DFT results

AgCuCdSiSe4 (space group I-4) was studied in a fit to the RPA's screening (on r2SCAN's bands), where its inverse range of the screening equals 1.22 Å⁻¹.
Within r²SCAN, Na3Ga3Te2O12 (space group P2) is found to have a density of 4.72 g/cm³, an energy above competing phases of 106 meV/atom and a cohesive energy of 4.17 eV/atom.
Within r2SCAN+rVV10, CsGaF3 (space group Fm-3m) is found to have a shear modulus of 17 GPa and a Young's modulus of 44 GPa.
Cs2TiSi2Te6 (space group C2/m) was studied in r2SCAN+rVV10, where its density equals 4.69 g/cm³, its energy above competing phases equals 16 meV/atom and its cohesive energy equals 3.51 eV/atom.
The (103) facet of Mn4Sn3 (space group Pnma) was studied in r²SCAN, where its work function equals 4.5 eV.
Within r²SCAN, La3O4(NO3) (space group Cmmm) is found to have a mean surface energy of the equilibrium shape of 0.34 J/m², a share of the equilibrium shape on its main form of face of 70 %, a flatness of the equilibrium shape of 1.26, an elongation of the equilibrium shape of 1.54, a sphericity of the equilibrium shape of 0.80 and a formation energy of a 5 nm particle of -2.610 eV per atom.
Within r²SCAN, Y2O2(CN2) (space group P-3m1) is found to have a formation energy of -2.4 eV per atom.
The (001) facet of Fe3NiAl4 (space group Pmma) was studied in r²SCAN, where its work function equals 4.6 eV.